crystal  symmetry  case  functional  result
CdBr2Cl3  P-1  -  r2SCAN+rVV10  shear modulus 8 GPa; Young's modulus 20 GPa
Ba2SnMo2N4  P-1  -  DFT (r2SCAN)  volume 24 Å³/atom
V2AgAl  P4/nmm  -  DFT (r2SCAN)  volume 15 Å³/atom
In2RuO5  P1  -  DFT (r2SCAN)  theoretical least direct gap 0.48 eV
MgBeTe2  I-42d  -  r2SCAN+rVV10, harmonic  lowest optical phonon at Γ (negative if imaginary) by r2SCAN 68 cm⁻¹; highest phonon at Γ without the LO shift by r2SCAN 456 cm⁻¹; lowest phonon among the waves that double the cell (negative if imaginary) by r2SCAN 51 cm⁻¹; most imaginary phonon (negative, or 0 if there is none) by r2SCAN 0 cm⁻¹; top of the phonon spectrum by r2SCAN 464 cm⁻¹; mean phonon frequency by r2SCAN 214 cm⁻¹
Ac2FeAlO6  R-3  -  r2SCAN+U  theoretical band gap 2.6 eV
B1 yttrium nitride  -  -  DFT (r2SCAN)  bulk modulus 170 GPa
AgGaO2 (silver gallium oxide)  I-42d  -  AFQMC on cohesion (against r2SCAN)  correction by AFQMC to the cohesive energy 0.03 eV per atom
BiPtAlSe4  C2/m  -  r2SCAN+rVV10  density 6.61 g/cm³; energy above competing phases 116 meV/atom; cohesive energy 3.85 eV/atom
LiPd7  Fm-3m  start: r²SCAN  G0W0@r2SCAN  quasiparticle weight Z at the Fermi level by G0W0 from r2SCAN 0.66; narrowing of the bands at the Fermi level by G0W0 from r2SCAN 8 %; occupied bandwidth by G0W0 from r2SCAN 7.21 eV
MnFe4N5  Imm2  -  DFT (r2SCAN)  volume 11 Å³/atom
ZnAl2SiO6  P21  -  the learned potential PET-MAD, at its own relaxed structure and not DFT's  volume in a learned potential, at its own relaxed structure 13.20 Å³ per atom; formation energy in a learned potential, at its own relaxed structures -2.798 eV per atom; energy above rivals in a learned potential, at its own relaxed structures 140 meV per atom